First-principles data

Calculations on the reaction O-H* + W(NtBu)2(NMe2)2 → O-W(NtBu)2(NMe2)* + HNMe2 (first ligand exchange) on α-cristobalite SiO2(101) terminated by 4.9 non-geminal single silanol groups per nm² (periodic surface cell, 1.63 nm²) with HSE06-D3(BJ)//r²SCAN+rVV10 (remark: r2SCAN+rVV10 missed its lab check on barriers) yield a surface reaction barrier from the adsorbed reactant, E_act of 0.17 eV, an ETS − E(separated reactants) of -1.07 eV, a reverse barrier from the adsorbed products of 0.65 eV and a max(Ej − Ei) over all states i and later states j of the reaction path, including the desorbed state of 0.45 eV. Calculations on a C atom (in CO2; bonded to 2 O, and to O of the surface) of reacted CO2 (turned into CHO3 (with OH from the slab, on In and Zn)) on a-InGaZnO4 (6.9 OH/nm²) (at a coverage of 0.86/nm²) with r²SCAN on r²SCAN+rVV10 geometries (remark: one small patch, and a learned potential made the glass; the surface is metastable, as it has a lower form; other products may be lower; less sure, as electrons probably drifted into a level that the hole pulls down) yield a q_Bader(C) with the core hole (hole charge included) of 0.99 e and a Bader electrons gained by the adsorbate upon core-hole creation (overestimates the charge transfer) of 0.94.